DFT results

GaIn3Se4, nanosheet by GGA-PBEsol => a 3.921 Å, b lattice parameter 6.806 Å, average nearest-neighbour interatomic distance 2.567 Å, distance between the outermost atomic planes 5.331 Å
BeSTeZn (Cm, monoclinic), (001) in-plane biaxial strain of +0.8% by r²SCAN => a 12.79 Å, b lattice parameter 3.934 Å, cell parameter along the c axis 6.793 Å, mass density 4.622 g/cm³, average nearest-neighbour interatomic distance 2.276 Å, shortest S–neighbor distance in the first coordination shell 2.132 Å
InS2Se2V (Cm, monoclinic), uniaxial strain ε = +2.25% along [001] by PBE+D3(BJ) => a 11.21 Å, b lattice parameter 3.606 Å, cell parameter along the c axis 6.768 Å, mass density 4.864 g/cm³, average nearest-neighbour interatomic distance 2.435 Å, shortest S–neighbor distance in the first coordination shell 2.325 Å
S2SeTi3 (Cm, monoclinic), uniaxial strain ε = +0.8% along [100] by GGA-PBEsol => a 8.694 Å, b lattice parameter 3.260 Å, cell parameter along the c axis 6.529 Å, mass density 5.250 g/cm³, average nearest-neighbour interatomic distance 2.454 Å, shortest S–neighbor distance in the first coordination shell 2.422 Å
Ge3PbSe4 (Cm, monoclinic), (010) in-plane biaxial strain of -1% by GGA-PBEsol => a 11.39 Å, b lattice parameter 8.107 Å, cell parameter along the c axis 4.034 Å, mass density 6.606 g/cm³, average nearest-neighbour interatomic distance 2.689 Å, shortest Se–neighbor distance in the first coordination shell 2.634 Å
NbO5Ta (P2/m, monoclinic) by GGA-PBEsol => a 6.796 Å, b lattice parameter 3.855 Å, cell parameter along the c axis 7.677 Å, mass density 6.094 g/cm³, average nearest-neighbour interatomic distance 1.927 Å, β (conventional cell) 106.5 °
InN4Sc3 (P-6m2, hexagonal) by GGA-PBE => a 3.744 Å, cell parameter along the c axis 9.217 Å, mass density 4.537 g/cm³, average nearest-neighbour interatomic distance 2.162 Å, shortest N–neighbor distance in the first coordination shell 2.162 Å, maximum first-shell bond length around nitrogen 2.406 Å
Mn3S4 (Fd-3m, cubic), (111) in-plane biaxial strain of +2.4% by GGA-PBE => a 10.09 Å, mass density 3.793 g/cm³, average nearest-neighbour interatomic distance 2.365 Å, shortest S–neighbor distance in the first coordination shell 2.325 Å, maximum first-shell bond length around sulfur 2.450 Å